Computed values

We ran r2SCAN+rVV10 on orthorhombic FrRbSb₃ (Fmmm, No. 69) and found that its volume is 46 Å³/atom.

When monoclinic S₅SiY₂ (P2₁/c, No. 14) is calculated with r²SCAN, the volume is 21 Å³/atom.

We ran r²SCAN on TiMoB4 (Immm) and found that its volume is 9 Å³/atom.

We ran r2SCAN+rVV10 on triclinic C₁₄H₉Cl₃N₂OS (P1̄, No. 2) and found that its volume is 12 Å³/atom.